Calculated properties

Crystal & System & Theory & Atomic charge of Ga from Bader analysis [e] & sum of the Bader charges of the ligands [e] & Δz of the Ga atom (positive outward) [Å] & Smallest bond length linking the gallium atom to the surface [Å] & Number of surface bonds retained by the Ga atom \\
\hline
fivefold site of GaF₃(011̄2) & top Ga atom (originally bonded to 5 F) carrying 3 NH2 (the surface has 3 F fewer), A = 2.01 nm² per surface cell & r²SCAN+rVV10 & 1.91 & -1.30 & 0.18 & 1.93 & 2 \\